[r²SCAN] orthorhombic Fe3RhPtGa intermetallic in Imm2: net magnetic moment μ = 1.62 μ_B/atom
[r²SCAN] Ba2Ti5O7N2 in Fmm2: net magnetic moment μ = 0.00 μ_B/atom
[r²SCAN] monoclinic TlSr2MnMoReO12 in C2/c: net magnetic moment μ = 0.00 μ_B/atom
[r²SCAN] CaNiSi2O6 in C2/c: net magnetic moment μ = 0.00 μ_B/atom